| compound | symmetry | case | method | result |
|---|---|---|---|---|
| N5W4Zr | No. 87 | - | optB88-vdW | energy of formation -0.65 eV/atom |
| O4Sr3Zn | No. 221 | - | r2SCAN | calculated smallest direct gap 0.442 eV |
| Al2AsSb | No. 160 | -4.5% uniaxial strain along [0001], other dimensions held | MACE-MPA-0 (machine-learned potential) | lowest optical phonon at the zone centre (negative if imaginary) 54.36 cm⁻¹ |
| AgBP2S6 | - | 2D slab, +0.75% biaxial strain in its plane | PBEsol | electron affinity 4.61 eV |